Calculated properties

When CsCl-type IrAl (at 12 GPa) is calculated with vdW-DF-cx, the average DOS within approximately ±0.2 eV of the Fermi level is 0.273 states/eV per atom and the average Fermi velocity is 4.485 10⁵ m/s.
We ran r2SCAN+rVV10 on MnRhCl6 in C2 (spins parallel) and found that its largest local magnetic moment (spin contribution) is 3.849 μB.
We ran HSE06+D3 on SiCl4 in I-43m (at 0.5 GPa) and found that its cell parameter a is 6.888 Å, its crystal density is 1.727 g/cm³, its mean NN distance is 2.013 Å, its smallest first-neighbour distance of chlorine is 2.013 Å, its distance from Cl to its farthest first-shell neighbor is 2.013 Å and its volumetric strain is -10.91 %. In experiments on SiCl4 (phase not stated) at ambient pressure, the density is 1.9 g/cm³ (solid).
When GeS3 in P21/m (at 1.5 GPa) is calculated with r2SCAN+rVV10, the calculated bandgap is 0.00 eV. In the lab, GeS3 (amorphous) at ambient pressure shows an optical gap of 2.73 eV.
We ran r2SCAN+rVV10 on Sn2Zr2S7Se in No. 156 and found that its lowest photon energy hν with α ≥ 10 μm⁻¹ is 1.926 eV, its R at 589 nm is 34.84 %, its refractive index at 589 nm is 3.648, its extinction coefficient at 589 nm is 0.888, its refractive index at 193 nm is 2.234 and its extinction coefficient at 193 nm is 2.166.
We ran rev-vdW-DF2 on Zr3TiTa2Ge4 in No. 38 and found that its average DOS within approximately ±0.2 eV of the Fermi level is 0.459 states/eV per atom.
When Ge4SeTe3 in No. 26 (-1.5% biaxial strain in the (001) plane) is calculated with HSE06 hybrid DFT, the calculated bandgap is 0.46 eV.
When ZnRhTe in F-43m (on the lattice of MnRhTe) is calculated with SOGGA, the bulk modulus B is 137 GPa.
When Ru3Ni7 in No. 12 is calculated with r2SCAN meta-GGA, the formation enthalpy is 0.12 eV per atom.
We ran HSE06+D3 on P2TeSe8 in No. 12 and found that its calculated minimum direct band gap is 0.885 eV.
When CdAl4Sb4O in No. 160 is calculated with HSE06 hybrid DFT, the crystal density is 4.482 g/cm³, the mean NN distance is 2.454 Å, the cell parameter a is 4.290 Å, the c lattice constant is 50.45 Å and the average first-shell bond length around the O site is 1.745 Å.
We ran r2SCAN meta-GGA on B4NP2As in P3m1 (at 7.5 GPa) and found that its volumetric strain is -3.840 %.
We ran GGA-PBEsol on AmCl2 in P21/c and found that its Hill shear modulus is 11.47 GPa, its Hill-averaged Young's modulus is 29.42 GPa, its largest local magnetic moment (spin contribution) is 6.421 μB, its Poisson's ratio (Voigt–Reuss–Hill average) is 0.283, its polycrystalline P-wave velocity is 2.397 km/s and its aggregate shear-wave velocity V_S is 1.319 km/s.
When CrRh2Pb in I4/mmm is calculated with rSCAN, the net magnetization is 0.00 μ_B/atom.
We ran r2SCAN meta-GGA on PtNi6Au in No. 123 (remark: doubtful: it includes the strain energy of another functional's geometry) and found that its formation enthalpy is 0.00 eV per atom.
We ran MACE-MPA-0 (machine-learned potential) on Rh3Zn2 in No. 166 and found that its Hill shear modulus is 56.38 GPa, its Hill-averaged Young's modulus is 148.5 GPa, its c11 is 259.4 GPa, its c12 is 98.25 GPa, its c13 is 82.14 GPa and its c33 is 192.2 GPa.